orthorhombic Y2Ni2Sn (010) (Immm), d_slab = 5.6 Å
functional: r²SCAN
work function: 3.71 eV

cubic NbIr3 (311) (Pm-3m), d_slab = 5.9 Å
functional: r²SCAN
surface energy: 3.45 J/m2

Mo6IrCu (Pm-3), Pt substituting for Cu, 1 in 4
functional: r²SCAN
lattice constant a: 4.941 Å
mean distance from the doped site to its 12 nearest neighbours: 2.808 Å
change in volume per atom: 0.713 %

CoNiCuAl (F-43m), Sn substituting for Al, 1 in 8
functional: GGA-PBEsol
density of states within about 0.4 eV of the Fermi level: 0.847 states/eV per atom

monoclinic Ca3Ga2Ge4 (C2/m), germanium-site aluminum (AlGe) (next to 1 Ga and 2 Ge), 1 of 12 replaced
functional: optPBE-vdW
remark: doubtful: it includes the strain energy of another functional's geometry
substitution energy: 0.24 eV

orthorhombic Nb5Si3 (Fmmm), niobium-site bismuth (BiNb) (4-fold site), 1 of 20 replaced
functional: GGA-PBEsol
density of states within about 0.4 eV of the Fermi level: 0.502 states/eV per atom

triclinic Fe3Nb3SO11 (P1), middle dopant pair
functional: r²SCAN
remark: not the ground state; doubtful: the run may have ended in a false, metastable or unconverged electronic or spin state
net spin moment of the cell: 28 μB

Ba3SrV2O8 (Amm2)
functional: vdW-DF
remark: doubtful: it includes the strain energy of another functional's geometry
energy of mixing from Sr2VO4 and Ba2VO4 in the I4/mmm structure: 10.02 meV/atom

1T-TiSSe
functional: r²SCAN
density of states within about 0.2 eV of the Fermi level: 0.172 states/eV per atom
mean Fermi velocity: 2.854 10⁵ m/s

tetragonal Ti3Ni2Al (P4/mmm)
functional: EAM (force field)
volume: 15.3 Å³/atom

MgSi2O5 (Cmcm), (001) surface, 9.6 Å film
functional: HSE
calculated smallest direct gap: 5.248 eV

trigonal Ra2MnF6 (P-3m1)
functional: GGA-PBEsol
largest spin moment on one atom: 4.521 μB